First-principles data

When KLi2Cu2As2 in R-3m is calculated with r2SCAN meta-GGA, the reflectivity for light of wavelength 450 nm is 25 %, the reflectivity for light of wavelength 550 nm is 27 %, the reflectivity for light of wavelength 633 nm is 23 % and the reflectivity for light of wavelength 650 nm is 20 %. When the Y-Pd-Au compound Y$_{3}$Pd$_{2}$Au in Cmmm is calculated with r2SCAN meta-GGA, the reflectivity for light of wavelength 450 nm is 31 %, the reflectivity for light of wavelength 550 nm is 46 %, the reflectivity for light of wavelength 633 nm is 55 % and the reflectivity for light of wavelength 650 nm is 55 %.